Computed values

PBEsol+D3(BJ) predicts that InAlTe2S in Cm has a ΔE_mix vs. Cmc21 InAlS3 and Cmc21 InAlTe3 of 44.93 meV/atom.